| compound | space group | system | method | remark | γ_surf [J m⁻²] |
|---|---|---|---|---|---|
| orthorhombic AuCu3In (001) | Imma | 12.7 Å thick | GAM | doubtful: it includes the strain energy of another functional's geometry | 1.2 |
| FeCo3Pd3 | Imm2 | (010) surface, 7.1 Å film | HSE06 | doubtful: it includes the strain energy of another functional's geometry | 1.7 |
| rhombohedral TaW2Mo2 (0001) | R-3m | 13.7 Å thick | EAM (force field) | - | 2.7 |
| PdNiSb | F-43m | (110) surface, 4.1 Å film | PBEsol | - | 1.3 |